Computed values

Compound  Case  Functional  Remark  Result
aqueous cleavage of the Si-Si bond of SiF-Si across the dimer of a nine-atom cage cut from Si(100) and capped with H (a cluster model of silicon) by water  extra explicit H2O: 3, medium: pure water, mechanism: associative  r2SCAN-D4/SMD//B3LYP-D4  this method missed its lab check  ΔGRC relative to isolated reactants (T = 25 °C) 21.6 kJ/mol; ΔG_TS1 referenced to the separate reactants (Si–O bond making and H transfer, T = 25 °C) 64.9 kJ/mol; Gibbs free energy of the first intermediate (adduct) relative to the separated reactants at 25 °C 52.5 kJ/mol; free energy of the second transition state (Si–Si bond breaking) with respect to the isolated reactants at 25 °C 64.5 kJ/mol; Gibbs free energy of the second intermediate (bond cleaved, new group on the central atom) relative to the separated reactants at 25 °C 50.0 kJ/mol; free energy at 25 °C of the third activated complex (2 hydrogen transfers) with the separated reactants taken as zero 43.3 kJ/mol
the aqueous cleavage of the Si-N bond of Si(NH2)3-NH2 (a cluster model of silicon nitride) by OH⁻  no further explicit waters, etchant at 1 mol/L, associative path  LC-ωPBE-D3(BJ)/SMD//B3LYP-D4  this method missed its lab check; with so few waters the separated reactants lie too high, so the etchant seems too reactive  ΔGRC relative to isolated reactants (T = 25 °C) 19.6 kJ/mol; ΔG‡(TS1) vs. separated reactants (Si–O formation, 25 °C) 64.1 kJ/mol; relative Gibbs energy of the intermediate adduct (25 °C, separated reactants taken as zero) 35.7 kJ/mol; relative Gibbs energy of TS2 (Si-N cleavage and H transfer, 25 °C, separated reactants = 0) 90.3 kJ/mol; ΔG of the product complex vs. separated reactants (25 °C) -37.7 kJ/mol
aqueous cleavage of the Ge-O bond of Ge(GeH3)2(OH)-OGeH3 (a cluster model of germanium's native oxide) by HF with H3O⁺  3 additional explicit water molecules, 1 M preassociated etchant, direct pathway without adduct formation  r2SCAN-D4/SMD//B3LYP-D4  this method missed its lab check  ΔGRC relative to isolated reactants (T = 25 °C) 6.3 kJ/mol; ΔG‡ relative to separated reactants (Ge–F forming, Ge–O breaking, 3 H transfers, 25 °C) 23.2 kJ/mol; ΔG of the product complex vs. separated reactants (25 °C) 0.8 kJ/mol
aqueous oxidation of the Si-H bond of Si-H on the dimer of a nine-atom cage cut from Si(100) and capped with H (a cluster model of silicon) by H2SO5  3 extra waters included explicitly, relative to the preassociated etchant at 1 M, single-step oxidation path  r2SCAN-D4/SMD//B3LYP-D4  this method missed its lab check  ΔGRC relative to isolated reactants (T = 25 °C) 29.6 kJ/mol; ΔGTS relative to separated reactants, Si-O formation, H-O formation, Si-H scission, O-O scission and H transfer, 25 °C 68.0 kJ/mol; ΔG of the product complex vs. separated reactants (25 °C) -383.9 kJ/mol
aqueous-phase hydrolysis of the Si-C linkage by H3O⁺ in the Si(OH)3-CH3 cluster representing a low-κ organosilicate dielectric  no further explicit waters, etchant at 1 mol/L, direct path with no adduct  PBE0-D3(BJ)/SMD//B3LYP-D4  this method missed its lab check; a structure keeps a stray imaginary mode; with so few waters the separated reactants lie too high, so the etchant seems too reactive  ΔGRC relative to isolated reactants (T = 25 °C) -13.2 kJ/mol
H3PO4-mediated Zn–Se bond scission in the ZnSe model cluster Zn(OH)(H2O)2-SeH in water  3 additional explicit water molecules, 1 M etchant, pathway in which the metal first binds the incoming group  ωB97M-V/SMD//B3LYP-D4  this method missed its lab check; includes the metal's uptake of water; the metal may hold too few waters  ΔGRC relative to isolated reactants (T = 25 °C) -40.5 kJ/mol; ΔG‡(TS1) vs. separated reactants (Zn–O formation, 25 °C) -23.8 kJ/mol; Gibbs free energy change from the separated reactants to the bond-intact intermediate bearing a new non-water ligand on the metal center at 25 °C -53.5 kJ/mol; relative free energy of TS2 at 25 °C (Zn-Se cleavage, separated reactants taken as zero) -6.4 kJ/mol; ΔG of the product complex vs. separated reactants (25 °C) -25.3 kJ/mol
the aqueous cleavage of the Si-O bond of Si((CH2)3NH2)(OH)2-OSiH3 (a cluster model of a low-k film or a silane's monolayer) by water (helped by H3PO4)  3 further explicit waters, etchant at 1 mol/L, associative path  PBE0-D3(BJ)/SMD//B3LYP-D4  this method missed its lab check  ΔGRC relative to isolated reactants (T = 25 °C) -30.5 kJ/mol; relative Gibbs energy of the intermediate adduct (25 °C, separated reactants taken as zero) 34.7 kJ/mol; relative Gibbs energy of TS2 (Si-O cleavage and H transfer, 25 °C, separated reactants = 0) 40.9 kJ/mol; ΔG of the product complex vs. separated reactants (25 °C) -21.2 kJ/mol
MoO2(OH)-OMoO2OH + H2C2O4 Mo-O bond-cleavage step in water, on a cluster model of MoO3  3 additional explicit water molecules, 1 M etchant, pathway in which the metal first binds the incoming group  LC-ωPBE-D3(BJ)/SMD//B3LYP-D4  this method missed its lab check; includes the metal's uptake of water; the metal may hold too few waters; forms with a further bridge, which can be much lower, were left out  ΔGRC relative to isolated reactants (T = 25 °C) 12.3 kJ/mol; ΔG‡(TS1) vs. separated reactants (Mo–O formation, 25 °C) 25.9 kJ/mol; free energy of intermediate 1 (bond not yet cleaved, new ligand other than water bound to the metal) at 25 °C with respect to the separated reactants -13.3 kJ/mol; ΔG(separated reactants → Int2) at 25 °C, with the bond still intact and a new ligand other than water on the metal -26.4 kJ/mol; ΔG(separated reactants → Mo-O cleavage TS3) at 25 °C 6.5 kJ/mol; ΔG of the product complex vs. separated reactants (25 °C) -9.8 kJ/mol
the aqueous cleavage of the Zr-O bond of Zr(OSiH3)2(OH)-OSiH3 (a cluster model of a silicate of Zr) by HF2⁻  3 further explicit waters, etchant at 1 mol/L, a path on which the metal first binds the new group  ωB97M-V/C-PCM//B3LYP-D4  this method missed its lab check; includes the metal's uptake of water; the metal may hold too few waters; forms with a further bridge, which can be much lower, were left out  ΔGRC relative to isolated reactants (T = 25 °C) -46.8 kJ/mol; free energy of TS1 (forming Zr-F, breaking Zr-O) relative to isolated reactants at 25 °C -9.3 kJ/mol; free energy of intermediate 1 (bond not yet cleaved, new ligand other than water bound to the metal) at 25 °C with respect to the separated reactants -92.3 kJ/mol; free-energy barrier height of TS2 vs. free reactants (Zr–F made, Zr–O broken), 25 °C -56.0 kJ/mol; ΔG(separated reactants → Int2) at 25 °C, with the bond still intact and a new ligand other than water on the metal -125.3 kJ/mol; Gibbs energy ΔG of transition state 3 (hydrogen transfer step) with respect to infinitely separated reactants at 25 °C -88.3 kJ/mol
aqueous HF/H3PO4 etching of the B–O bond of BF2-OSi(OH)3 (borosilicate glass cluster model)  with 3 extra water molecules treated explicitly, 1 mol L⁻¹ preassembled etchant, via an associative pathway  LC-ωPBE-D3(BJ)/SMD//B3LYP-D4  this method missed its lab check  ΔGRC relative to isolated reactants (T = 25 °C) 17.1 kJ/mol; Gibbs free energy of the first intermediate (adduct) relative to the separated reactants at 25 °C -44.5 kJ/mol; Gibbs free energy change from the separated reactants to the second intermediate, an adduct, at 25 °C -26.5 kJ/mol; ΔG of the product complex vs. separated reactants (25 °C) -34.7 kJ/mol
aqueous cleavage of the Si-O bond of Si(OH)2-O in the ring Si(OH)2O(SiH2O)2 (a cluster model of strained SiO2) by HO2⁻ (keeping its O-O bond)  associative pathway, 3 additional explicit waters, etchant concentration 1 mol/L  LC-ωPBE-D3(BJ)/SMD//B3LYP-D4  this method missed its lab check  ΔGRC relative to isolated reactants (T = 25 °C) -21.1 kJ/mol; ΔG‡(TS1) vs. separated reactants (Si–O formation, 25 °C) 29.1 kJ/mol; relative Gibbs energy of the intermediate adduct (25 °C, separated reactants taken as zero) 2.2 kJ/mol; relative free energy of TS2 at 25 °C (Si-O cleavage, separated reactants taken as zero) 36.8 kJ/mol; ΔG of the product complex vs. separated reactants (25 °C) -8.0 kJ/mol
aqueous Si–H bond cleavage in SiH3-H by H2O with the assistance of NH3  associative pathway, 3 additional explicit waters, etchant concentration 1 mol/L  ωB97M-V/SMD//B3LYP-D4  this method missed its lab check  ΔGRC relative to isolated reactants (T = 25 °C) 26.8 kJ/mol; ΔG_TS1 referenced to the separate reactants (Si–O bond making and H transfer, T = 25 °C) 75.7 kJ/mol; Gibbs free energy of the first intermediate (adduct) relative to the separated reactants at 25 °C 70.2 kJ/mol; Gibbs free energy of the second intermediate (bond cleaved, new group on the central atom) relative to the separated reactants at 25 °C 81.7 kJ/mol; ΔG of the product complex vs. separated reactants (25 °C) -33.5 kJ/mol
the aqueous cleavage of the Ge-O bond of GeH(SiH3)2-OH (a cluster model of SiGe) by HCl  3 further explicit waters, etchant at 1 mol/L, its parts already together, associative path  LC-ωPBE-D3(BJ)/SMD//B3LYP-D4  this method missed its lab check  ΔGRC relative to isolated reactants (T = 25 °C) 8.3 kJ/mol; ΔG(separated reactants → TS1) for Ge-Cl formation with 2 H transfers at 25 °C 15.5 kJ/mol; relative Gibbs energy of the intermediate adduct (25 °C, separated reactants taken as zero) -12.9 kJ/mol; ΔG of the product complex vs. separated reactants (25 °C) -13.6 kJ/mol
H3PO4-mediated Mo–O bond scission in the MoO3 model cluster MoO2(OH)-OMoO2OH in water  1 M etchant, no further explicit water, pathway beginning with the metal binding the incoming group  LC-ωPBE-D3(BJ)/SMD//B3LYP-D4  this method missed its lab check; includes the metal's uptake of water; the metal may hold too few waters; forms with a further bridge, which can be much lower, were left out  ΔGRC relative to isolated reactants (T = 25 °C) -1.9 kJ/mol; ΔG‡(TS1) vs. separated reactants (Mo–O formation, 25 °C) 7.1 kJ/mol; free energy of intermediate 1 (bond not yet cleaved, new ligand other than water bound to the metal) at 25 °C with respect to the separated reactants -12.8 kJ/mol; ΔG of TS2 vs. separated reactants (H transfer, 25 °C) 19.6 kJ/mol; ΔG(separated reactants → Int2) at 25 °C, with the bond still intact and a new ligand other than water on the metal 16.6 kJ/mol; ΔG(separated reactants → Mo-O cleavage TS3) at 25 °C 23.7 kJ/mol
H2SO5 oxidation of the Si–H bond of the Si model cluster Si(SiH3)2(OH)–H in water  3 extra explicit H2O, preassociated etchant at 1 mol/L, multistep oxidation  LC-ωPBE-D3(BJ)/SMD//B3LYP-D4  this method missed its lab check  ΔGRC relative to isolated reactants (T = 25 °C) 15.0 kJ/mol; ΔG(separated reactants → TS1) for Si-O formation with 2 H transfers at 25 °C 58.7 kJ/mol; relative Gibbs energy of the intermediate adduct (25 °C, separated reactants taken as zero) 37.1 kJ/mol; Gibbs energy of TS II relative to the separated reactants, H–O bond formation, Si–H bond cleavage, O–O bond cleavage and 2 H transfers, 25 °C 132.4 kJ/mol; ΔG of the product complex vs. separated reactants (25 °C) -434.4 kJ/mol
Ge–Si bond cleavage in Ge(OH)3-SiH3 (SiGe cluster model) by OH⁻ and N(CH3)4⁺ in aqueous solution  with 3 extra water molecules treated explicitly, 1 mol L⁻¹ preassembled etchant, via an associative pathway  r2SCAN-D4/SMD//B3LYP-D4  this method missed its lab check  ΔGRC relative to isolated reactants (T = 25 °C) -12.3 kJ/mol; ΔG‡(TS1) vs. separated reactants (Ge–O formation, 25 °C) 18.6 kJ/mol; Gibbs free energy of the first intermediate (adduct) relative to the separated reactants at 25 °C 0.2 kJ/mol; relative free energy of TS2 at 25 °C (Ge-Si cleavage, separated reactants taken as zero) 74.5 kJ/mol; Gibbs free energy of the second intermediate (bond cleaved, new group on the central atom) relative to the separated reactants at 25 °C 66.7 kJ/mol; Gibbs energy ΔG of transition state 3 (hydrogen transfer step) with respect to infinitely separated reactants at 25 °C 62.1 kJ/mol
the aqueous cleavage of the Si-Si bond of SiH2(SiH3)-SiH3 (a cluster model of silicon) by HF  1 further explicit water, etchant at 1 mol/L, associative path  DLPNO-CCSD(T)/CBS//B3LYP-D4 plus ωB97M-V/SMD solvation  this method missed its lab check  ΔGRC relative to isolated reactants (T = 25 °C) 23.9 kJ/mol; ΔG_TS1 referenced to the separate reactants (Si–F bond making and H transfer, T = 25 °C) 165.9 kJ/mol; Gibbs energy ΔG of the second TS (silicon–silicon bond cleavage and hydrogen transfer) relative to the separate reactants at 25 °C 165.2 kJ/mol; ΔG of the product complex vs. separated reactants (25 °C) -48.1 kJ/mol
aqueous GaCl2(H2O)-NHGa(OH)2(H2O) + OH⁻ reaction (Ga–N cleavage, GaN cluster model)  3 additional explicit water molecules, 1 M etchant, hydrolysis  LC-ωPBE-D3(BJ)/SMD//B3LYP-D4  this method missed its lab check; includes the metal's uptake of water; the metal may hold too few waters; forms with a further bridge, which can be much lower, were left out  ΔGRC relative to isolated reactants (T = 25 °C) -50.7 kJ/mol; Gibbs energy of the activated complex for gallium–nitrogen bond rupture minus that of the isolated reactants at 25 °C 13.9 kJ/mol; ΔG of the product complex vs. separated reactants (25 °C) -59.6 kJ/mol
reaction SiH(SiH3)2-SiH3 + F⁻ (Si-Si cleavage, aqueous, Si cluster model)  no extra explicit H2O, [etchant] = 1 M, associative mechanism  PBE0-D3(BJ)/SMD//B3LYP-D4  this method missed its lab check; with so few waters the separated reactants lie too high, so the etchant seems too reactive  ΔGRC relative to isolated reactants (T = 25 °C) 6.8 kJ/mol; ΔG‡(TS1) vs. separated reactants (Si–F formation, 25 °C) 8.0 kJ/mol; relative Gibbs energy of the intermediate adduct (25 °C, separated reactants taken as zero) -21.3 kJ/mol; ΔG of the product complex vs. separated reactants (25 °C) 35.0 kJ/mol
HF-mediated Si–O bond scission in the SiO2 model cluster Si(OH)2F-OSi(OH)3 in water  associative pathway, 2 additional explicit waters, etchant concentration 1 mol/L  ωB97M-V/C-PCM//B3LYP-D4  this method missed its lab check  ΔGRC relative to isolated reactants (T = 25 °C) 24.2 kJ/mol; ΔG_TS1 referenced to the separate reactants (Si–F bond making and H transfer, T = 25 °C) 49.5 kJ/mol; Gibbs free energy of the first intermediate (adduct) relative to the separated reactants at 25 °C 41.4 kJ/mol; ΔG of TS2 vs. separated reactants (H transfer, 25 °C) 46.3 kJ/mol; Gibbs free energy change from the separated reactants to the second intermediate, an adduct, at 25 °C 35.9 kJ/mol; ΔG(separated reactants → Si-O cleavage TS3) at 25 °C 40.3 kJ/mol
the aqueous cleavage of the Si-N bond of Si(CH2SiH3)(OH)2-NHSiH3 (a cluster model of SiCN) by H2F3⁻  3 further explicit waters, etchant at 1 mol/L, associative path  ωB97M-V/SMD//B3LYP-D4  this method missed its lab check  ΔGRC relative to isolated reactants (T = 25 °C) 29.9 kJ/mol; ΔG‡(TS1) vs. separated reactants (Si–F formation, 25 °C) 53.6 kJ/mol; relative Gibbs energy of the intermediate adduct (25 °C, separated reactants taken as zero) -3.5 kJ/mol; ΔG of the product complex vs. separated reactants (25 °C) -37.3 kJ/mol
acid hydrolysis of the Si–Ge bond in the SiGe cluster model SiH2(OH)-GeH3 by aqueous H3O⁺  3 extra explicit H2O, [etchant] = 1 M, direct route, no adduct  LC-ωPBE-D3(BJ)/SMD//B3LYP-D4  this method missed its lab check; probably too high, as the hydronium must stay beside the bond  ΔGRC relative to isolated reactants (T = 25 °C) 31.5 kJ/mol; G(TS1) − G(separated reactants) at 25 °C (forming Si–O and breaking Si–Ge with H transfer) 149.2 kJ/mol; G_rel of the intermediate after bond scission and attachment of a new group to the center (25 °C, reference: separated reactants) 133.6 kJ/mol; ΔG of the product complex vs. separated reactants (25 °C) -43.3 kJ/mol
the aqueous oxidation of the Ge-H bond of GeH2(SiH3)-H (a cluster model of SiGe) by H2SO5  3 further explicit waters, etchant at 1 mol/L, its parts already together, one-step oxidation  ωB97M-V/SMD//B3LYP-D4  this method missed its lab check  ΔGRC relative to isolated reactants (T = 25 °C) 29.2 kJ/mol; ΔG of the product complex vs. separated reactants (25 °C) -366.0 kJ/mol
aqueous-phase oxidation of GeF3-SnH3 (a cluster representing GeSn) at the Ge-Sn bond by the HO2⁻ ion  3 additional explicit water molecules, 1 M etchant, stepwise oxidation  LC-ωPBE-D3(BJ)/SMD//B3LYP-D4  this method missed its lab check  ΔGRC relative to isolated reactants (T = 25 °C) 61.1 kJ/mol; Gibbs free energy of the first intermediate (adduct) relative to the separated reactants at 25 °C 26.6 kJ/mol; Gibbs free energy change from the separated reactants to the second intermediate, an adduct, at 25 °C -15.2 kJ/mol; ΔG(separated reactants → Ge-O cleavage TS3) at 25 °C -14.6 kJ/mol; relative free energy ΔG of the adduct INT3 at 25 °C with the separated reactants as reference -35.1 kJ/mol; Gibbs energy of the fourth transition state relative to the separated reactants (Sn-O forms, Ge-Sn breaks and Ge-O breaks, 25 °C) 37.3 kJ/mol